The band of the antisymmetric Mo-Cl stretch of Cl bonded to Mo (the lower in wavenumber of 2 such; one mode per cell) at the reacting site after the step Si-H* + MoCl5 → Si-MoCl4* + HCl on Si(100)-(2×1):H with one H bonded to each Si of every dimer (supercell cross-section 1.2 nm²) was studied in rev-vdW-DF2 (remark: the product may have lower forms), where its vibrational frequency in the harmonic approximation equals 346 cm^-1.

The band of the Si-O stretch of OH bonded to Si (mixed with the motion of the slab's own bonds; one mode per cell) at the reacting site before the step O-H* + SiMe3(NMe2) → O-SiMe3* + HNMe2 on dried amorphous SiO2, with strained, exposed Si and 1.4 free OH per nm² (1.5 nm² cell) was studied in r2SCAN+rVV10 (remark: such values missed their lab check in r2SCAN+rVV10; one small patch, and a learned potential made the glass), where its vibrational frequency in the harmonic approximation equals 955 cm^-1 and its harmonic band position after H → D exchange equals 933 cm^-1.